DFT results

Crystal  Case  Theory  Remark  Result
a-SiO<sub>2</sub> with a surface OH coverage of 4.1 per nm²  reaction O-H* + MoCl5 → O-MoCl4* + HCl at a full inhibitor layer of tris(dimethylamino)(methyl)silane (bound by SiMe(NMe2)3 + H* → SiC5H15N2* + C2H7N; 1.4 per nm²), less one molecule per cell,, 1.45 nm² supercell, gas pressure 10 Pa  transition-state theory on rev-vdW-DF2//r2SCAN+rVV10  not checked against measurements; one patch of a glass that a learned potential made; the slab has a lower form; with estimated vibrations  log10 of the net rate per site in s⁻¹, ignoring competing reactions (250 °C) 2.4; log10 of the net rate per site in s⁻¹, ignoring competing reactions (400 °C) 1.6; log10 of the net rate per site in s⁻¹, ignoring competing reactions (550 °C) 1.1
W(110)-(2×1)-O (0.5 ML, threefold hollow sites)  reaction aniline → NHPh* + H* (by N-H scission, on the surface's metal atoms), 1.13 nm² supercell, gas pressure 10 Pa  transition-state theory on rev-vdW-DF2//r2SCAN+rVV10  this method missed its lab check on sticking probabilities; assumes that the H is carried off; with estimated vibrations  log10 of the net rate per site in s⁻¹, ignoring competing reactions (150 °C) 0.8; log10 of the net rate per site in s⁻¹, ignoring competing reactions (250 °C) 0.5; log10 of the net rate per site in s⁻¹, ignoring competing reactions (350 °C) 0.3; log10 of the net rate per site in s⁻¹, ignoring competing reactions (450 °C) 0.1
a-Al<sub>2</sub>O<sub>3</sub> with a surface OH coverage of 7.2 per nm²  reaction O-H* + Hf(NO3)4 → O-Hf(NO3)3* + HNO3, 1.11 nm² supercell, gas pressure 10 Pa  transition-state theory on r2SCAN+rVV10  this method missed its lab check on sticking probabilities; includes a surface proton's move; one patch of a glass that a learned potential made; other bonds change too; the slab has a lower form  log10 of the net rate per site in s⁻¹, ignoring competing reactions (150 °C) -0.7; log10 of the net rate per site in s⁻¹, ignoring competing reactions (250 °C) 2.4; log10 of the net rate per site in s⁻¹, ignoring competing reactions (350 °C) 3.8; log10 of the net rate per site in s⁻¹, ignoring competing reactions (450 °C) 3.9
a-Si<sub>3</sub>N<sub>4</sub> surface bearing 4.3 NH<sub>2</sub> groups and 4.3 NH groups per nm²  reaction N-H* + Hf(NO3)4 → N-Hf(NO3)3* + HNO3 at a full inhibitor layer of acetylacetone (enol) (bound by Hacac + NH2* → C5H7O2* + NH3; 3.4 per nm²), less one molecule per cell,, 1.16 nm² supercell, gas pressure 10 Pa  transition-state theory on r2SCAN+rVV10  not checked against measurements; from a constrained structure, not a true saddle; its edge-sharing tetrahedra may be unusually reactive; one patch of a glass that a learned potential made; the slab has a lower form; the true top may be higher; with estimated vibrations  log10 of the net rate per site in s⁻¹, ignoring competing reactions (150 °C) -18.6; log10 of the net rate per site in s⁻¹, ignoring competing reactions (250 °C) -13.3; log10 of the net rate per site in s⁻¹, ignoring competing reactions (350 °C) -11.7
clean ruthenium (0001) surface  reaction RuO4 → RuO4* (between the inhibitors) at a full inhibitor layer of CF3COOH (bound by CF3COOH → C2O2F3* + ½ H2; 6.3 per nm²), less one molecule per cell,, 1.57 nm² supercell, gas pressure 10 Pa  transition-state theory on rev-vdW-DF2//r2SCAN+rVV10  not checked against measurements; from a constrained structure, not a true saddle; the inhibitors move aside, over an unknown barrier; the top may be a constrained point on the way into the layer; with estimated vibrations  log10 of the net rate per site in s⁻¹, ignoring competing reactions (150 °C) -11.4; log10 of the net rate per site in s⁻¹, ignoring competing reactions (250 °C) -9.1; log10 of the net rate per site in s⁻¹, ignoring competing reactions (350 °C) -7.5
a-HfO<sub>2</sub> with a surface OH coverage of 6.7 per nm²  reaction O-H* + MoCl5 → O-MoCl4* + HCl at a full inhibitor layer of acetylacetone (enol) (bound by Hacac + OH* → C5H7O2* + H2O; 3.3 per nm²), less one molecule per cell,, 1.19 nm² supercell, gas pressure 10 Pa  transition-state theory on r2SCAN+rVV10  not checked against measurements; one patch of a glass that a learned potential made; with estimated vibrations  log10 of the net rate per site in s⁻¹, ignoring competing reactions (250 °C) 1.7; log10 of the net rate per site in s⁻¹, ignoring competing reactions (400 °C) 1.1; log10 of the net rate per site in s⁻¹, ignoring competing reactions (550 °C) 0.8
clean molybdenum (110) surface  reaction Ru(EtCp)2 → Ru(EtCp)* + EtCp* (Ru(EtCp)2 = bis(ethylcyclopentadienyl)ruthenium) at a full inhibitor layer of 3-hexyne (bound by hexyne → C6H9* + ½ H2; 3.3 per nm²), 1.54 nm² supercell, gas pressure 10 Pa  transition-state theory on rev-vdW-DF2//r2SCAN+rVV10  not checked against measurements; from a constrained structure, not a true saddle; the final products' energy is unknown; the inhibitors move aside, over an unknown barrier; with estimated vibrations  log10 of the net rate per site in s⁻¹, ignoring competing reactions (150 °C) -66.5; log10 of the net rate per site in s⁻¹, ignoring competing reactions (250 °C) -54.1; log10 of the net rate per site in s⁻¹, ignoring competing reactions (350 °C) -45.6
pristine TiN(100)  reaction SiMe3Cl → C3H8ClSi* + H* (by C-H scission, with the H going to the surface's N; SiMe3Cl = chlorotrimethylsilane), 1.16 nm² supercell, gas pressure 10 Pa  transition-state theory on optB88-vdW//r2SCAN+rVV10  r2SCAN+rVV10 missed its lab check on sticking probabilities; its electronic state is in doubt; the product can fall back, so it assumes a further step that takes 1 s; with estimated vibrations  log10 of the net rate per site in s⁻¹, ignoring competing reactions (150 °C) -14.3; log10 of the net rate per site in s⁻¹, ignoring competing reactions (250 °C) -14.0; log10 of the net rate per site in s⁻¹, ignoring competing reactions (350 °C) -13.7; log10 of the net rate per site in s⁻¹, ignoring competing reactions (450 °C) -13.5
bare Pt(111)  reaction MoO2Cl2 → MoO2Cl* + Cl* at a full inhibitor layer of bis(dimethylamino)dimethylsilane (bound by SiMe2(NMe2)2 → SiC6H17N2* + ½ H2; 1.2 per nm²), less one molecule per cell,, 1.67 nm² cell, gas at 10 Pa  transition-state theory on rev-vdW-DF2//r2SCAN+rVV10  not checked against measurements; the product can fall back, so it assumes a further step that takes 1 s; with estimated vibrations  log10 of the net rate per site in s⁻¹, ignoring competing reactions (250 °C) 1.8; log10 of the net rate per site in s⁻¹, ignoring competing reactions (400 °C) -1.5; log10 of the net rate per site in s⁻¹, ignoring competing reactions (550 °C) -3.6
a-TiO<sub>2</sub> with a surface OH coverage of 4.1 per nm²  reaction C5H13O2Si* + H2 → C5H14O2Si + H* at a full inhibitor layer of trimethoxy(propyl)silane (bound by Si(nPr)(OMe)3 + H* → SiC5H13O2* + CH4O; 2.0 per nm²), 1.46 nm² supercell, gas pressure 10 Pa  transition-state theory on r2SCAN+rVV10  this method missed its lab check on layers' densities and losses; one patch of a glass that a learned potential made; the loss may only thin the layer  log10 of the net rate per site in s⁻¹, ignoring competing reactions (150 °C) -23.7; log10 of the net rate per site in s⁻¹, ignoring competing reactions (250 °C) -18.7; log10 of the net rate per site in s⁻¹, ignoring competing reactions (350 °C) -15.2; log10 of the net rate per site in s⁻¹, ignoring competing reactions (450 °C) -12.8
H-passivated Si(110) with a single H bonded to every outermost Si atom  reaction Si-H* + aniline → Si-NHPh* + H2, 1.25 nm² supercell, gas pressure 10 Pa  transition-state theory on rev-vdW-DF2//r2SCAN+rVV10  this method missed its lab check on sticking probabilities; with estimated vibrations  log10 of the net rate per site in s⁻¹, ignoring competing reactions (150 °C) -19.9; log10 of the net rate per site in s⁻¹, ignoring competing reactions (250 °C) -16.3; log10 of the net rate per site in s⁻¹, ignoring competing reactions (350 °C) -13.8; log10 of the net rate per site in s⁻¹, ignoring competing reactions (450 °C) -12.0
Cu<sub>2</sub>O(100) with 5.6 bridging OH/nm² (model of native copper oxide)  reaction O-H* + AlMe2(OiPr) → O-AlMe2* + iPrOH (AlMe2(OiPr) = isopropoxodimethylaluminium), 1.43 nm² supercell, gas pressure 10 Pa  transition-state theory on optB88-vdW//r2SCAN+rVV10  r2SCAN+rVV10 missed its lab check on sticking probabilities; includes a rearrangement of the surface  log10 of the net rate per site in s⁻¹, ignoring competing reactions (150 °C) 4.4; log10 of the net rate per site in s⁻¹, ignoring competing reactions (250 °C) 4.3; log10 of the net rate per site in s⁻¹, ignoring competing reactions (350 °C) 4.3; log10 of the net rate per site in s⁻¹, ignoring competing reactions (450 °C) 4.3
clean copper (111) surface  reaction RuCpEt(CO)2 → C9H9O2Ru* + H* (by C-H scission; RuCpEt(CO)2 = dicarbonyl(cyclopentadienyl)(ethyl)ruthenium), 0.88 nm² supercell, gas pressure 10 Pa  transition-state theory on rev-vdW-DF2//r2SCAN+rVV10  this method missed its lab check on sticking probabilities; a lower path may exist; assumes that the H is carried off; with estimated vibrations  log10 of the net rate per site in s⁻¹, ignoring competing reactions (150 °C) -11.4; log10 of the net rate per site in s⁻¹, ignoring competing reactions (250 °C) -9.6; log10 of the net rate per site in s⁻¹, ignoring competing reactions (350 °C) -8.3; log10 of the net rate per site in s⁻¹, ignoring competing reactions (450 °C) -7.4
cobalt (0001) with 100% of its fcc hollows filled by adsorbed H  reaction HfCl4 → HfCl3* + Cl*, 0.84 nm² supercell, gas pressure 10 Pa  transition-state theory on optB88-vdW//r2SCAN+rVV10  r2SCAN+rVV10 missed its lab check on sticking probabilities; a higher saddle may lie on the way; another reaction may be faster; the product can fall back, so it assumes a further step that takes 1 s  log10 of the net rate per site in s⁻¹, ignoring competing reactions (150 °C) -18.9; log10 of the net rate per site in s⁻¹, ignoring competing reactions (250 °C) -17.7; log10 of the net rate per site in s⁻¹, ignoring competing reactions (350 °C) -16.9; log10 of the net rate per site in s⁻¹, ignoring competing reactions (450 °C) -16.4
Ge(100)-(2×1):H with one H per dimer atom  reaction Ge2H6 → GeH3* + GeH3*, 1.28 nm² supercell, gas pressure 10 Pa  transition-state theory on r2SCAN+rVV10  this method missed its lab check on sticking probabilities; with estimated vibrations  log10 of the net rate per site in s⁻¹, ignoring competing reactions (150 °C) -25.5; log10 of the net rate per site in s⁻¹, ignoring competing reactions (250 °C) -20.5; log10 of the net rate per site in s⁻¹, ignoring competing reactions (350 °C) -17.1; log10 of the net rate per site in s⁻¹, ignoring competing reactions (450 °C) -14.6